DFT results

CdTiN2 (space group I41/amd), (211) facet | r²SCAN (remark: perhaps lowered by a distortion) | surface energy: 0.54 J/m²
PbIrO4 (space group P1) | r²SCAN | theoretical band gap: 0.00 eV
SnIr2O7 (space group Immm) | r²SCAN+rVV10 | volume: 12.1 Å3/atom
Cs7TlMg4CoMn3(CN)24 (space group R3m) | r²SCAN | density: 3.03 g/cm3 | decomposition energy (negative if stable): 74 meV atom⁻¹ | atomization energy per atom: 5.42 eV atom⁻¹ | density of states at the Fermi energy: 0.23 per eV per atom
Cu2CdMnIn2O6 (space group Pm) | r²SCAN+U | density: 6.09 g/cm3 | decomposition energy (negative if stable): 73 meV atom⁻¹
Cr5B3 (space group I4/mcm), (310) facet, spin polarization neglected | r²SCAN | work function: 4.53 eV [experiment: Cr5B3 (I4/mcm): work function 2.74 eV (298 K)]
ZnFeOCl3 (space group P21/c) | r²SCAN+U+rVV10 | max. atomic moment: 3.74 Bohr magnetons | magnetic polarization J: 0.00 T | energy by which FM order is favored over the best competing order: -164 meV per magnetic atom
NiIn2GeO6 (space group R3) | r²SCAN+U | max. atomic moment: 1.70 Bohr magnetons | magnetic polarization J: 0.00 T | energy by which FM order is favored over the best competing order: -2 meV per magnetic atom
NiTiB6N6F6 (space group P312) | r²SCAN+rVV10 | bulk modulus B: 96 GPa
BaWCu2 (space group Pmma) | r²SCAN | density: 8.10 g/cm3 | decomposition energy (negative if stable): 83 meV atom⁻¹ | atomization energy per atom: 4.39 eV atom⁻¹ | density of states at the Fermi energy: 0.50 per eV per atom
CrRu4Ga2Al (space group I4/mmm) | r²SCAN | E_f: -0.36 eV atom⁻¹
Pt3AgO (space group P2/m) | r²SCAN | E_f: -0.15 eV atom⁻¹
GeC (space group R-3m) | r²SCAN+rVV10 | net magnetic moment μ: 0.00 μ_B/atom
Sr2Sn (space group Pnma) | HSE06 | theoretical direct band gap: 0.59 eV
Sc3Fe3GaGe2 (space group P-62m) | r²SCAN | E_f: -0.53 eV atom⁻¹
Co2B2O3Se3 (space group P-1) | r²SCAN+rVV10 (remark: the magnetic order is undecided) | max. atomic moment: 0.45 Bohr magnetons | magnetic polarization J: 0.02 T | magnitude of the spin polarization at the Fermi level: 8 % | energy by which FM order is favored over the best competing order: 0.0 meV per magnetic atom
NaLiS (space group P4/nmm) | r²SCANh | E_f: -1.42 eV atom⁻¹
YNb3C3 (space group Cm) | r²SCAN | volume: 13.9 Å3/atom
CrMoN2 (space group P-1) | r²SCAN | density: 7.71 g/cm3 | decomposition energy (negative if stable): 53 meV atom⁻¹ | atomization energy per atom: 5.32 eV atom⁻¹
Mn2TiTcO6 (space group Pc) | r²SCAN+U | G: 83 GPa | Young's modulus (Y): 218 GPa
MnAs2O4 (space group P42/mbc) | r²SCAN | bulk modulus B: 56 GPa
Gd2TiO5 (space group Pnma) | r²SCAN | G: 66 GPa | Young's modulus (Y): 172 GPa
Mn3AgAsTe2 (space group P4/nmm) | HSE06 | theoretical direct band gap: 1.76 eV | theoretical band gap including spin-orbit coupling: 1.44 eV
Cs3Au3Bi2 (space group Ibam) | HSE06 | theoretical direct band gap: 1.63 eV | theoretical band gap including spin-orbit coupling: 1.47 eV
Mo2Se5 (space group P1) | r²SCAN+rVV10 | net magnetic moment μ: 0.00 μ_B/atom
Cd4AsPI2 (space group I-42m) | diffusion Monte Carlo on cohesion (with LDA's fixed nodes) | E_coh (DMC): 2.03 eV atom⁻¹
PaFe2 (space group Fd-3m) | r²SCAN | net magnetic moment μ: 0.95 μ_B/atom
NaCaGd2Y3O5Br2Cl4 (space group Cm) | r²SCAN | density: 3.96 g/cm3 | decomposition energy (negative if stable): 90 meV atom⁻¹ | atomization energy per atom: 5.49 eV atom⁻¹
Mn2NF (space group C2/m) | r²SCAN | density: 5.07 g/cm3 | decomposition energy (negative if stable): 154 meV atom⁻¹ | atomization energy per atom: 4.33 eV atom⁻¹ | density of states at the Fermi energy: 0.28 per eV per atom
Gd2PdAuSe5 (space group P-1) | r²SCAN+rVV10 | E_f: -1.26 eV atom⁻¹
Ho4Ga2AlSi2 (space group P63/mmc) | r²SCAN | density: 6.96 g/cm3 | decomposition energy (negative if stable): 217 meV atom⁻¹ | density of states at the Fermi energy: 0.46 per eV per atom
InAsSe3 (space group Pnma) | r²SCAN+rVV10 | volume: 26.1 Å3/atom